Computed values

| Formula | Space group | System | Theory | Remark | Result |
|---|---|---|---|---|---|
| rhombohedral Pt<sub>3</sub>Cu<sub>4</sub> intermetallic | R3m | (11-20) facet, 5.3 Å thick film | r2SCAN | - | DOS near E<sub>F</sub> (about ±0.2 eV) 0.738 states/eV per atom |
| Au3Ag2In4 | P3m1 | (11-20) surface, 9.0 Å film | WC | doubtful: it includes the strain energy of another functional's geometry | surface energy per unit area 0.86 J/m^2 |
| orthorhombic Ir<sub>2</sub>NiCu<sub>2</sub>Al<sub>5</sub> intermetallic | Amm2 | (010) facet, 8.3 Å thick film | PBEsol | - | calculated energy gap 0.00 eV |
| tetragonal La<sub>2</sub>Ni<sub>3</sub>AuAs<sub>4</sub> (lanthanum nickel gold arsenide) | P-4m2 | neutral H at an interstitial site, 30-atom host supercell, chemical potentials taken from the elemental phases | PET-OMat-S (machine-learned potential) | - | E<sub>f</sub> 0.31 eV |